Calculated properties

| Formula | Symmetry | Case | Method | Remark | Result | measured |
|---|---|---|---|---|---|---|
| realgar (tetraarsenic tetrasulfide) | P21/c | (011) slab | r2SCAN+rVV10 | - | surface energy σ 0.17 J m-2 | - |
| Cs2CdSnTe4 | I-42m | - | GW (G₀W₀@r2SCAN) | - | calculated bandgap 2.10 eV | - |
| Zr2Si (dizirconium silicide) | I4/mcm | (110) slab | r²SCAN | - | surface energy σ 2.32 J m-2 | - |
| beta-gallium oxyhydroxide | Pmn21 | - | G₀W₀@r2SCAN (with r2SCAN's spin-orbit coupling added) | - | calculated G0W0+SOC direct band gap 5.96 eV; calculated offset of the smallest direct gap above the band gap in G0W0 with SOC 0.00 eV | - |
| sinoite (disilicon dinitride oxide) | - | - | HSE | - | calculated bandgap 6.60 eV | - |
| NaLa(CO3)2 | Pmc21 | - | r2SCAN+rVV10 | - | heat of formation -2.32 eV/atom | - |
| LaPS | Pnma | (100) surface | r²SCAN | - | surface energy σ 0.68 J m-2 | - |
| Ti3V2Mn3 | Immm | - | r²SCAN | - | max. atomic moment 1.74 Bohr magnetons; μ0M 0.00 T; magnitude of the spin polarisation of the Fermi-level density of states 0.00 % | - |
| Ca3Ga2O6 | P21/c | (10-2) slab | r²SCAN | perhaps lowered by a distortion | surface energy σ 0.88 J m-2 | - |
| SrMn2F6 | Pnma | - | r2SCAN+U | - | shear modulus μ 27 GPa; elastic modulus (E) 73 GPa | - |
| Ti6Ge5 | Ibam | - | PBEsol+DMFT at 600 K with a fixed double counting, paramagnetic | - | energy gap from paramagnetic DMFT 0.0 eV; DMFT mass enhancement 1/Z 1.22; electronic specific heat coefficient γ per formula unit from dynamical mean-field theory 31.9 mJ/(mol K²); largest single-axis instantaneous local moment from dynamical mean-field theory 1.64 Bohr magnetons; maximum persistent local magnetic moment along one axis in the paramagnetic state (DMFT) 0.19 Bohr magnetons | - |
| Zn2In2O5 | R3m | - | r²SCAN | - | heat of formation -1.66 eV/atom | - |
| NbNiAl | Imma | (011) slab | r²SCAN | - | surface energy σ 2.31 J m-2 | - |
| CuVO3 | C2/c | - | HSE | - | calculated Eg (direct) 1.51 eV | - |
| KNa2FeO3 | Pnma | - | r²SCAN | not an altermagnet | spin polarisation of the current along its most favourable direction 0.00 %; max. AM spin splitting 0.00 eV; mean altermagnetic spin-splitting energy ⟨ΔE⟩ 0.000 eV | - |
| Na2La2Ti3O10 | I4/mmm | - | r²SCAN | - | calculated bandgap 2.59 eV | band gap 3.5 eV (powder) |
| BiInTe | R-3m | - | r2SCAN+rVV10 | - | shear modulus μ 14 GPa; elastic modulus (E) 35 GPa | - |
| V4O7F5 | P1 | - | r2SCAN+U | - | total magnetic moment per atom 0.00 μB/atom | - |
| WZ gallium arsenide | - | (11-20) slab | r²SCAN | - | surface energy σ 0.63 J m-2 | GaAs (F-43m): surface energy 0.73 J/m² (single crystal, (110) face, indentation bend fracture) |
| HfMn2Ga5 | I4/mmm | - | r²SCAN | the magnetic order is undecided | max. atomic moment 3.24 Bohr magnetons; μ0M 0.58 T; magnitude of the spin polarisation of the Fermi-level density of states 23 %; ferromagnetic stabilization energy relative to the lowest competing magnetic order 2 meV per magnetic atom | - |
| Li4Fe3AlO8 | R-3m | - | r2SCAN+U | - | energy lowering from the most stable collinear to a spiral spin structure 0.3 meV per magnetic atom | - |
| Zr2TiN | Immm | - | r²SCAN | - | r2SCAN resistivity of a square wire of width 8 nm at room temperature 29.4 μΩ·cm | - |
| HfZr2C3 | P-3m1 | - | the RPA on formation and cohesion (on r2SCAN's orbitals) | - | RPA atomization energy per atom 7.62 eV/atom | - |
| HfNi2Al5 | I4/mmm | (001) surface, no spin | r²SCAN | - | surface energy σ 2.05 J m-2 | - |
| CaBi6V4O20 | P-1 | (001) slab | r²SCAN | - | IP 5.52 eV | - |
| MgSnP2 | I-42d | - | HSE | - | calculated Eg (direct) 2.14 eV | - |
| ScAl2CON | R3m | (01-12) slab | r²SCAN | - | surface energy σ 1.81 J m-2 | - |
| SrCeH4 | P4/mmm | - | r²SCAN | - | cell volume per atom 15.3 A^3/atom | - |
| Y2OS2 | C2/m | - | the RPA on formation and cohesion (on r2SCAN's orbitals) | - | random-phase-approximation (RPA) formation energy -2.88 eV/atom; RPA atomization energy per atom 6.17 eV/atom | - |
| TiV2O7 | Pa-3 | - | HSE | - | calculated Eg (direct) 3.52 eV; ρ 2.78 g cm⁻³; energy above the lowest-energy combination of other phases -42 meV atom⁻¹ | - |
| BaMgF4 | Cmc21 | - | AFQMC on cohesion (with the RPA's size correction) | - | auxiliary-field QMC cohesive energy E_coh 5.17 eV/atom; correlation share of E_coh 23.7 % | - |
| TlZnF3 | Pm-3m | - | AFQMC on cohesion (with the RPA's size correction) | - | auxiliary-field QMC cohesive energy E_coh 3.598 eV/atom; correlation share of E_coh 34 % | - |